HSE06 run on cassiterite (SnO2), Al substitutional on Sn (Al_Sn), charge 0, spin 1/2, about C2v symmetry, nucleus: Sn with 6 O at 2.06 to 2.09 Å, 4.14 Å from the atom with the most spin, mean of 4 alike (remark: the isotropic part lacks core polarization) finished: Fermi contact term of the ¹¹⁹Sn hyperfine interaction = 11.7 MHz, anisotropic part (A∥ − a)/2 of the ¹¹⁹Sn hyperfine interaction = -0.39 MHz